1. Au4Cu3Li (space group I4/mmm, #139): r2SCAN (remark: without LO-TO splitting) maximum zone-center phonon frequency (no LO-TO splitting) 390 cm-1
2. C10H12N2 (space group Cc, #9), under 1 GPa: r2SCAN+D3(BJ) (remark: without LO-TO splitting) maximum zone-center phonon frequency (no LO-TO splitting) 3196 cm-1
3. TaSi3C2Ge2 (space group P-4m2, #115): PET-MAD-S 1.6 (machine-learned potential) (remark: without LO-TO splitting) maximum zone-center phonon frequency (no LO-TO splitting) 866 cm-1
4. RhCu4Al5 (space group C2/m, #12): PBEsol (remark: without LO-TO splitting) maximum zone-center phonon frequency (no LO-TO splitting) 377 cm-1
5. VPtPdCu (space group F-43m, #216): PBEsol (remark: without LO-TO splitting) maximum zone-center phonon frequency (no LO-TO splitting) 207 cm-1
6. C12H12CrO6 (space group R3), at 0.5 GPa: r2SCAN+D3(BJ) (remark: without LO-TO splitting) maximum zone-center phonon frequency (no LO-TO splitting) 3329 cm-1
7. Ta2MoCo8Ni (space group P3m1, #156): EAM (force field) (remark: without LO-TO splitting) maximum zone-center phonon frequency (no LO-TO splitting) 422 cm-1
8. NaAu3ZrTe4 (space group P-42m, #111): PET-MAD-S 1.6 (machine-learned potential) (remark: without LO-TO splitting) maximum zone-center phonon frequency (no LO-TO splitting) 245 cm-1
9. Pb4CaTe5 (space group R-3m, #166): SevenNet-l3i5 (machine-learned potential) (remark: without LO-TO splitting) maximum zone-center phonon frequency (no LO-TO splitting) 149 cm-1
10. AsSeF (space group P21, #4): HSE06+D3(BJ) (remark: without LO-TO splitting) maximum zone-center phonon frequency (no LO-TO splitting) 583 cm-1
11. Mg3LuTe4 (space group Cmmm, #65): PET-OMat-S (machine-learned potential) (remark: without LO-TO splitting) maximum zone-center phonon frequency (no LO-TO splitting) 234 cm-1
12. Si (space group C2/m), +1.2% biaxial strain in the (010) plane: LDA (remark: without LO-TO splitting) maximum zone-center phonon frequency (no LO-TO splitting) 531 cm-1; vs measured: unstrained Si (diamond, Fd-3m): highest zone-centre phonon 519.5 cm⁻¹ (Raman)
13. C8H10N2O3 (space group Cc), at 8 GPa: PET-OMat-S+D3(BJ) (machine-learned potential) (remark: without LO-TO splitting) maximum zone-center phonon frequency (no LO-TO splitting) 3344 cm-1
14. MgHgZnS3 (space group Imm2, #44): SevenNet-l3i5+D3(BJ) (machine-learned potential) (remark: without LO-TO splitting) maximum zone-center phonon frequency (no LO-TO splitting) 362 cm-1
15. Tl2WBr6 (space group Fm-3m): PET-OMat-S (machine-learned potential) (remark: without LO-TO splitting) maximum zone-center phonon frequency (no LO-TO splitting) 204 cm-1
16. Ba2CdSeO6 (space group Fm-3m, #225): MACE-MPA-0 (machine-learned potential) (remark: without LO-TO splitting) maximum zone-center phonon frequency (no LO-TO splitting) 610 cm-1
17. SrNiSeO6 (space group P312, #149): PBEsol (remark: without LO-TO splitting) maximum zone-center phonon frequency (no LO-TO splitting) 699 cm-1
18. Hg3BeSTe3 (space group R3m, #160): MACE-MPA-0 (machine-learned potential) (remark: without LO-TO splitting) maximum zone-center phonon frequency (no LO-TO splitting) 439 cm-1
19. Mg3Y3PtAgAl (space group P-6, #174): MACE-MPA-0 (machine-learned potential) (remark: without LO-TO splitting) maximum zone-center phonon frequency (no LO-TO splitting) 249 cm-1
20. Sc3CuPd (space group P2/m, #10): PBEsol (remark: without LO-TO splitting) maximum zone-center phonon frequency (no LO-TO splitting) 250 cm-1
21. Al2Te2S3 (space group C2/m, #12): MACE-MPA-0+D3(BJ) (machine-learned potential) (remark: without LO-TO splitting) maximum zone-center phonon frequency (no LO-TO splitting) 434 cm-1
22. YbPt5 (space group P6/mmm, #191): PET-OMat-S (machine-learned potential) (remark: without LO-TO splitting) maximum zone-center phonon frequency (no LO-TO splitting) 243 cm-1
23. ordered Cd0.5Hg0.5S0.25Se0.75 (space group P3m1, #156): PET-MAD-S 1.6 (machine-learned potential) (remark: without LO-TO splitting) maximum zone-center phonon frequency (no LO-TO splitting) 259 cm-1
24. C22H19NOSe (space group P1, #1): r2SCAN+D3(BJ) (remark: without LO-TO splitting) maximum zone-center phonon frequency (no LO-TO splitting) 3198 cm-1